First-principles data

Within DFT (LDA), a neutral Zr vacancy in ZrO2 (space group Pca21) (24-atom cell) is found to have a total spin magnetic moment of the cell of 4 μ_B and a maximum site-projected spin moment of 0.874 μ_B. Cs2BrI (space group No. 123) was studied in HSE06@PBE, where its calculated energy band gap equals 4.7 eV. B substituting for Si (site 2 of 2) in SnSi3Ge4 (space group Pmm2) (1 in 12) was studied in DFT-PBEsol, where its lattice parameter a equals 3.969 angstrom, its b equals 7.974 angstrom, its c lattice constant equals 5.648 angstrom, its mean dopant-site bond length (CN = 4) equals 2.124 angstrom and its change in average atomic volume equals -2.793 %. Pb substituting for In (next to 4 Sb) in In3Ga3P2Sb4 (space group P2) (1 in 6) was studied in DFT-PBE (remark: doubtful), where its substitution energy E_sub equals 0.7 eV. Sn substituting for Si (8-fold site) in CsEuSi4 (space group Pmmm) (1 in 16) was studied in MACE-MPA-0 (machine-learned potential), where its substitution energy E_sub equals 0.0 eV. Within DFT-PBE, a MnP-type ZrTe(001) slab (space group No. 62) (10.5 Å thick film) is found to have a mean density of states in a window of roughly ±0.2 eV centred on E_F of 0.904 states/eV per atom. Within DFT-PBE, the (001) face of ferruccite (NaBF4) (6.9 Å thick film) is found to have a specific surface energy of 0.1 J/m^2. a ScCu2N2I(11-20) slab (space group No. 187) (9.7 Å thick film) was studied in DFT (LDA) (remark: doubtful: it includes the strain energy of another functional's geometry), where its specific surface energy equals 0.7 J/m^2. TaMoN2 (space group No. 156) was studied in DFT-PBE, where its mean density of states in a window of roughly ±0.4 eV centred on E_F equals 0.327 states/eV per atom. an In2AsSb(11-20) slab (space group No. 156) (4.4 Å thick film) was studied in PBE+D3(BJ) (remark: doubtful: it includes the strain energy of another functional's geometry), where its specific surface energy equals 0.5 J/m^2. Cd3ZnSe4 (space group No. 8) was studied in DFT-PBEsol, where its lattice parameter a equals 15.64 angstrom, its b equals 4.214 angstrom, its c lattice constant equals 7.320 angstrom, its calculated density equals 5.588 g/cm^3, its avg. NN distance r_NN equals 2.540 angstrom and its conventional unit cell angle β equals 117.7 deg. Within PET-OMAD-S (machine-learned potential), an In(001) slab (space group No. 139) (13.5 Å thick film) (remark: doubtful) is found to have a specific surface energy of 0.4 J/m^2. Experiment gives In (I4/mmm) a mean surface energy of 0.674 J/m² (high temperature, near melting point). A neutral nitrogen monovacancy (V_N) in Sc3NSe3 (space group No. 189) (28-atom supercell, elemental reference states) was studied in PBE+D3(BJ), where its formation enthalpy equals 1.5 eV. In2AlGa2As5 (space group No. 1) was studied in DFT (LDA), where its hole effective mass (harmonic mean over directions) equals 0.072 m0 and its enthalpy of mixing ΔH_mix from the C2 end members In2Ga3As5 and In2Al3As5 equals 1.215 meV atom⁻¹. Vanadium substituting for molybdenum (next to 6 Se) in Mo2SSe3 (space group No. 156) (substitution level 1/8) was studied in DFT (LDA) (remark: doubtful), where its total spin magnetic moment of the cell equals 0.001 μ_B and its maximum site-projected spin moment equals 0.000 μ_B. Within PBE+D3, a MgZnTe2(11-20) slab (space group No. 156) (8.8 Å thick film) is found to have an ionization energy of 5.6 eV.